| Compound | Space group | Theory | Remark | Mixing energy relative to Pb2ZrSnO6 and Pb2HfSnO6 in the Pmm2 structure [meV/atom] |
|---|---|---|---|---|
| Sn2ZrHfPb4O12 | Amm2 | MACE-MPA-0+D3(BJ) (machine-learned potential) | doubtful: the cell and its end members may not have kept one structure | 0.596 |